Y2Ag2SeS3 (space group Cm) by r2SCAN -> elastic modulus c46 -1.1 GPa
RhS2O6F2 (space group P-1) by r2SCAN+rVV10 -> elastic modulus c11 79.4 GPa, elastic modulus c12 9.5 GPa, elastic modulus c13 15.6 GPa, elastic modulus c22 44.2 GPa, elastic modulus c23 14.2 GPa, elastic modulus c33 31.5 GPa
Sr3La3ScSe8 (space group R-3m) by r2SCAN+rVV10 -> elastic modulus c11 94.5 GPa, elastic modulus c12 29.9 GPa, elastic modulus c13 38.8 GPa, elastic modulus c33 77.1 GPa, elastic modulus c44 41.2 GPa, elastic modulus c14 -16.3 GPa
RuSi2 (space group Cmce) by r2SCAN -> elastic modulus c44 115 GPa, elastic modulus c55 130 GPa, elastic modulus c66 139 GPa
Co2Sc2O7 (space group I41/a) by r2SCAN+U -> elastic modulus c11 360 GPa, elastic modulus c12 191 GPa, elastic modulus c13 138 GPa, elastic modulus c33 406 GPa, elastic modulus c44 100 GPa, elastic modulus c66 142 GPa
Y2ScHfAs4 (space group P2/m) by r2SCAN -> elastic modulus c11 179 GPa, elastic modulus c12 47.3 GPa, elastic modulus c13 62.5 GPa, elastic modulus c22 180 GPa, elastic modulus c23 63.0 GPa, elastic modulus c33 165 GPa
TaV5Mo6 (space group Immm) by r2SCAN -> elastic modulus c44 48.9 GPa, elastic modulus c55 115 GPa, elastic modulus c66 41.9 GPa
Y4Te2SeS4 (space group C2/m) by r2SCAN+rVV10 -> elastic modulus c44 32.3 GPa, elastic modulus c55 34.7 GPa, elastic modulus c66 28.6 GPa, elastic modulus c15 -2.5 GPa, elastic modulus c25 -1.7 GPa, elastic modulus c35 -1.1 GPa
Mg2WMoO6 (space group P1) by r2SCAN+U -> elastic modulus c44 101 GPa, elastic modulus c55 87.1 GPa, elastic modulus c66 85.1 GPa, elastic modulus c14 -12.5 GPa, elastic modulus c15 -3.7 GPa, elastic modulus c16 0.9 GPa
La6Sb3P2Te (space group C2/m) by r2SCAN+rVV10 -> elastic modulus c44 64.9 GPa, elastic modulus c55 30.8 GPa, elastic modulus c66 27.6 GPa, elastic modulus c15 17.7 GPa, elastic modulus c25 -9.2 GPa, elastic modulus c35 -7.5 GPa
Ca2CoIrO6 (space group P21/c) by r2SCAN+U -> elastic modulus c44 85.0 GPa, elastic modulus c55 69.1 GPa, elastic modulus c66 57.5 GPa, elastic modulus c15 6.0 GPa, elastic modulus c25 -2.2 GPa, elastic modulus c35 4.3 GPa
NiTi2(PO4)3 (space group R-3c) by r2SCAN+U -> elastic modulus c11 256 GPa, elastic modulus c12 120 GPa, elastic modulus c13 95.1 GPa, elastic modulus c33 201 GPa, elastic modulus c44 58.8 GPa, elastic modulus c14 -3.1 GPa